DFT results

- intermetallic Pd6AlSn2 (P-62m, #189), (10-10) slab, thickness t = 18.2 Å: DFT-r2SCAN mean distance to the nearest neighbour 2.571 Å, distance between the film's outermost nuclei 16.41 Å, shortest distance between two atoms 2.462 Å
- B1 scandium monoselenide, Sc-site Ta, 1/16 substitution: DFT-HSE06 density of states within about 0.4 eV of the Fermi level 0.475 states/eV per atom
- Zn3Al2Se6 (zinc aluminum selenide) (R3, #146): DFT-HSE06 calculated widest gap near the Fermi level 2.805 eV, calculated gap between filled and empty levels 2.805 eV
- intermetallic Co3Ag (P-6m2, #187), (11-20) slab, thickness t = 5.2 Å: DFT-PBEsol calculated band gap 0.0 eV
- LaNi6Si4 (lanthanum nickel silicide) (P-6m2, #187), neutral Si monovacancy (9-fold site), 33-atom host supercell, chemical potentials taken from the elemental phases: DFT-PBEsol formation energy 3.5 eV
- Hf6InSb (hafnium indium antimonide) (Pm-3, #200), Sb-site Sn, 1/4 substitution: DFT-PBEsol density of states within about 0.4 eV of the Fermi level 1.064 states/eV per atom
- HgNaPS4 (I-4, #82): PET-OMat-S (machine-learned potential) formation energy -0.5 eV/atom
- Zn3Al (I4/mmm), neutral Zn-on-Al antisite, 32-atom cell: DFT-r2SCAN density of states within about 0.4 eV of the Fermi level 0.284 states/eV per atom
- Br2Pb2S (Cmcm, #63): DFT (LDA) hole mass (harmonic mean over directions) 0.848 m_e
- SnGe2SiSe8 (P-4), Te substituting for Se (next to 1 Ge and 1 Si), 1 in 16: B3PW91 calculated widest gap near the Fermi level 2.769 eV, calculated gap between filled and empty levels 2.769 eV
- Hf4Bi7Sb (hafnium bismuth antimonide) (I-42m, #121): DFT-HSE06 formation energy -0.2 eV/atom
- Cd4Zn6Te3SSe6 (Pm): DFT-PBEsol formation energy -0.5 eV/atom
- Hf2NiSi2 (hafnium nickel silicide) (P4/mbm, #127): SCAN (remark: doubtful: it includes the strain energy of another functional's geometry) formation energy -0.8 eV/atom
- Zr2Ir3PtSi4 (zirconium iridium platinum silicide) (P-4m2, #115), neutral Zr on the Ir site (4-fold site), 40-atom host supercell, chemical potentials taken from the elemental phases: DFT-HSE06 (remark: doubtful: it includes the strain energy of another functional's geometry) formation energy 1.5 eV
- intermetallic Mg3Ag12Al (P4/mmm, #123), neutral Ag monovacancy (site 4 of 5), supercell size: 32 atoms: DFT-HSE06 density of states within about 0.4 eV of the Fermi level 0.259 states/eV per atom
- MnReAu2Ga4 (C2/m): DFT-r2SCAN (remark: doubtful: it includes the strain energy of another functional's geometry) formation energy -0.1 eV/atom
- B2BiHf3 (P63/mmc, #194), neutral Hf monovacancy (6-fold site), 36-atom host supercell, chemical potentials taken from the elemental phases: DFT-r2SCAN formation energy 8.4 eV
- Sr3La4O9 (strontium lanthanum oxide) (R3, #146), neutral O monovacancy (site 3 of 3), 32-atom host supercell, chemical potentials taken from the elemental phases: DFT-HSE06 (remark: doubtful: it includes the strain energy of another functional's geometry) formation energy 6.3 eV
- D019 Mg3Y, Mg-site Mn, 1/18 substitution: DFT-r2SCAN substitution energy 0.4 eV
- Ni4Cu3 (I4/mmm), (100) surface, 6.2 Å film: DFT-HSE06 magnetic moment 0.5 μB/atom
- ordered Ge1.5Si3.5C (P3m1, #156): r2SCAN+D3(BJ) density of states within about 0.4 eV of the Fermi level 0.090 states/eV per atom
- SSeTa, neutral S monovacancy in a sheet, supercell size: 36 atoms: DFT-PBEsol (remark: doubtful) work function 5.5 eV
- CrRh2Se4 (chromium rhodium selenide) (P-1, #2), Rh-site Ir, 1/8 substitution: DFT-HSE06 (remark: doubtful: it includes the strain energy of another functional's geometry) substitution energy 0.6 eV
- GeS2SnTe2 (C2, #5): DFT (LDA) (remark: doubtful: the gap is so narrow that the bands may be inverted) electron effective mass 0.24 m_e